DFT results

Formula; Space group; System; Functional; Remark; Result
NiMnF8; P2/c; -; r2SCAN+rVV10; -; "shear modulus of elasticity 27 GPa; Young's modulus 67 GPa"
ordered Ni₄Ga₀.₅Al₀.₅; P4/mmm, #123; -; DFT (r2SCAN); -; "maximum local magnetic moment 0.96 μB; magnetization 0.38 T; magnitude of the spin polarization at the Fermi level 66 %; energy advantage of parallel spin alignment over the best alternative arrangement 26 meV per magnetic atom"
RaNiC₂; P4/nmm, #129; (1 0 0) facet; DFT (r2SCAN); on (100), next to Ni and Ra; ΔE‡_diss from H₂(g) (r²SCAN) 0.15 eV
LiLa₇Ni₈O₁₆(O₂)₈; P1, #1; -; hybrid DFT (HSE06); the magnetic order is undecided; magnetization M 0.00 μB/atom
Sr₂Zr₂V₂O₁₁; R32, #155; -; DFT (r2SCAN); -; magnetization M 0.00 μB/atom
Fe2W2O9; Cmmm; -; DFT (r2SCAN); -; magnetization M 0.00 μB/atom
AlPa₂TaN₆; P2₁/c, #14; -; DFT (r2SCAN); -; magnetization M 0.00 μB/atom
La₃As₂Se; Immm, #71; -; DFT-PBEsol; -; "shear modulus of elasticity 42 GPa; Young's modulus 106 GPa"
Ti₃Sn₄OsO₁₆; Pmmm, #47; -; r2SCAN+rVV10; -; magnetization M 0.00 μB/atom
Pt₄SnSb₃; P6₃/mmc, #194; (101̄0) facet, slab: large; BEEF-vdW, on RPBE's structures; -; "adsorption energy ΔE_H calculated with the BEEF-vdW functional 0.04 eV; E_ads of CO (BEEF-vdW) -0.57 eV; hydrogen adsorption energy minus CO adsorption energy calculated with the BEEF-vdW functional 0.61 eV"
HfZr₂WC₄; P6₃mc, #186; -; DFT (r2SCAN); -; heat of formation -0.79 eV/atom
K2VSbSe2S3; Pnma; -; r2SCAN+rVV10; -; magnetization M 0.00 μB/atom